Computed values

Q: What does optB88-vdW//rev-vdW-DF2 give for the reaction RuOF4(g) + 1/3 Al(CH3)3(g) → Ru(s) + 1/3 AlF3(g) + CF2O(g) + H2(g) + HF(g) (remark: this method missed its lab check, putting depositions too far uphill)?
A: The electronic reaction energy is -3.65 eV, the reaction free energy with each gas at 1 bar (200 °C) is -4.95 eV, the reaction free energy with each gas at 1 bar (300 °C) is -5.18 eV and the reaction free energy with each gas at 1 bar (400 °C) is -5.41 eV.

Q: What does optB88-vdW//rev-vdW-DF2 give for the reaction 1/2 [Cu(iPr-amd)]2(g) + 3 Al(CH3)3(g) + 7/2 H2(g) → CuAl2(s) + Al(iPr-amd)(CH3)2(g) + 7 CH4(g) (iPr-amd: N,N'-diisopropylacetamidinate) (remark: this method missed its lab check, putting depositions too far uphill)?
A: The electronic reaction energy is -6.84 eV, the reaction free energy with each gas at 1 bar (200 °C) is -6.19 eV, the reaction free energy with each gas at 1 bar (300 °C) is -6.18 eV and the reaction free energy with each gas at 1 bar (400 °C) is -6.15 eV.

Q: What does optB88-vdW//rev-vdW-DF2 give for the reaction Sc(acac)3(g) + 3 [AlI3]2(g) + 6 H2(g) → Al3Sc(s) + 3 Al(acac)I2(g) + 12 HI(g) (acac: acetylacetonate) (remark: this method missed its lab check, putting depositions too far uphill)?
A: The electronic reaction energy is 12.51 eV, the reaction free energy with each gas at 1 bar (200 °C) is 8.52 eV, the reaction free energy with each gas at 1 bar (300 °C) is 7.79 eV and the reaction free energy with each gas at 1 bar (400 °C) is 7.07 eV.

Q: What does r2SCAN+rVV10//rev-vdW-DF2 give for the reaction Co(CO)3(NO)(g) + 2 SiH3N(CH3)2(g) → CoSi2(s) + CH3NCH2(g) + HCN(g) + 4 CO(g) + 6 H2(g) + 1/2 N2(g) (remark: this method missed its lab check, putting depositions too far uphill)?
A: The electronic reaction energy is 4.97 eV, the reaction free energy with each gas at 1 bar (200 °C) is -1.94 eV, the reaction free energy with each gas at 1 bar (300 °C) is -3.14 eV and the reaction free energy with each gas at 1 bar (400 °C) is -4.35 eV.

Q: What does r2SCAN+rVV10//rev-vdW-DF2 give for the reaction Mo(acac)3(g) + 3/4 (CH3)3CNH2(g) → Mo(s) + 3/4 CH3CN(g) + 27/4 C2H4(g) + 3 CO2(g) (acac: acetylacetonate) (remark: this method missed its lab check, putting depositions too far uphill)?
A: The electronic reaction energy is 8.16 eV, the reaction free energy with each gas at 1 bar (200 °C) is 0.98 eV, the reaction free energy with each gas at 1 bar (300 °C) is -0.38 eV and the reaction free energy with each gas at 1 bar (400 °C) is -1.71 eV.

Task: estimate the RPBE//rev-vdW-DF2 result for the reaction 2 Ru(dmbd)(CO)3(g) + 3 SiH4(g) → Ru2Si3(s) + 4 CH3CCH(g) + 6 CO(g) + 8 H2(g) (dmbd: 2,3-dimethylbutadiene) (remark: this method missed its lab check, putting depositions too far uphill).
Answer: electronic reaction energy 8.81 eV, reaction free energy with each gas at 1 bar (200 °C) -1.05 eV, reaction free energy with each gas at 1 bar (300 °C) -2.84 eV and reaction free energy with each gas at 1 bar (400 °C) -4.64 eV

Q: What does RPBE//rev-vdW-DF2 give for the reaction IrCp(CO)2(g) + 5 NH3(g) → Ir(s) + 5 HCN(g) + 2 CO(g) + 15/2 H2(g) (remark: this method missed its lab check, putting depositions too far uphill)?
A: The electronic reaction energy is 10.74 eV, the reaction free energy with each gas at 1 bar (200 °C) is 3.41 eV, the reaction free energy with each gas at 1 bar (300 °C) is 2.26 eV and the reaction free energy with each gas at 1 bar (400 °C) is 1.10 eV.

Q: What does r2SCAN+rVV10//rev-vdW-DF2 give for the reaction Ni(iPr-dad)2(g) + 1/2 Si2H6(g) → NiSi(s) + 10/3 CH3CHCH2(g) + 2 CH3CN(g) + 2 HCN(g) + 7/2 H2(g) (iPr-dad: 1,4-diisopropyl-1,4-diazabutadiene) (remark: this method missed its lab check, putting depositions too far uphill)?
A: The electronic reaction energy is 6.31 eV, the reaction free energy with each gas at 1 bar (200 °C) is -1.90 eV, the reaction free energy with each gas at 1 bar (300 °C) is -3.38 eV and the reaction free energy with each gas at 1 bar (400 °C) is -4.87 eV.

Q: What does optB88-vdW//rev-vdW-DF2 give for the reaction Mo((CH3)3CN)2(N(CH3)2)2(g) + 2/3 Si3H8(g) → MoSi2(s) + 2 CH3C(CH2)CH3(g) + 2 CH3NCH2(g) + 14/3 H2(g) + N2(g) (remark: this method missed its lab check, putting depositions too far uphill)?
A: The electronic reaction energy is 2.55 eV, the reaction free energy with each gas at 1 bar (200 °C) is -3.37 eV, the reaction free energy with each gas at 1 bar (300 °C) is -4.42 eV and the reaction free energy with each gas at 1 bar (400 °C) is -5.48 eV.

Task: estimate the r2SCAN+rVV10//rev-vdW-DF2 result for the reaction RhH(PF3)4(g) + AlI3(g) + H2(g) → RhAl(s) + 4 PF3(g) + 3 HI(g) (remark: this method missed its lab check, putting depositions too far uphill).
Answer: electronic reaction energy 3.31 eV, reaction free energy with each gas at 1 bar (200 °C) 0.13 eV, reaction free energy with each gas at 1 bar (300 °C) -0.47 eV and reaction free energy with each gas at 1 bar (400 °C) -1.05 eV

Q: What does optB88-vdW//rev-vdW-DF2 give for the reaction RhF6(g) + 3 HCHO(g) → Rh(s) + 3 CO(g) + 6 HF(g) (remark: this method missed its lab check, putting depositions too far uphill)?
A: The electronic reaction energy is -5.83 eV, the reaction free energy with each gas at 1 bar (200 °C) is -9.33 eV, the reaction free energy with each gas at 1 bar (300 °C) is -10.03 eV and the reaction free energy with each gas at 1 bar (400 °C) is -10.73 eV.

Q: What does RPBE//rev-vdW-DF2 give for the reaction 5 TaF5(g) + 25/4 N2H4(g) → Ta5N6(s) + 13/4 N2(g) + 25 HF(g) (remark: this method missed its lab check, putting depositions too far uphill)?
A: The electronic reaction energy is 13.52 eV, the reaction free energy with each gas at 1 bar (200 °C) is 1.98 eV, the reaction free energy with each gas at 1 bar (300 °C) is -0.13 eV and the reaction free energy with each gas at 1 bar (400 °C) is -2.26 eV.